First-principles data

HSE06 run on Zn3Al2S5Se in R3, -0.5% biaxial strain in the (0001) plane finished: computed VBM–CBM gap = 3.49 eV
rVV10 run on ZnSbI in Cmcm (remark: doubtful: the gap is so narrow that the bands may be crossed or inverted) finished: computed VBM–CBM gap = 0.14 eV
HSE06+D3(BJ) run on Sn3S5Se in P31m, -1.5% biaxial strain in the (0001) plane finished: computed VBM–CBM gap = 2.10 eV
HSE06 run on Y2BiO2 in I4/mmm, +4.5% uniaxial strain along [100] finished: computed VBM–CBM gap = 0.00 eV [experiment: unstrained Y2BiO2 (I4/mmm): band gap = 0 eV (a metal, no gap)]
WC run on ordered Al0.5In0.5Sc in Pmmm, on the lattice of MgSc2In finished: computed VBM–CBM gap = 0.00 eV
DD-RSH-CAM run on GaAl2P2Sb in I-4m2, at 3 GPa finished: computed VBM–CBM gap = 1.52 eV
LDA run on ordered MgSe0.5Te0.5 in R-3m finished: computed VBM–CBM gap = 0.34 eV
HSE12 run on NiAs-type magnesium selenide, -1.5% biaxial strain in the (0001) plane finished: computed VBM–CBM gap = 3.57 eV [experiment: unstrained MgSe (zinc blende, F-43m): band gap = 4.05 eV (300 K)]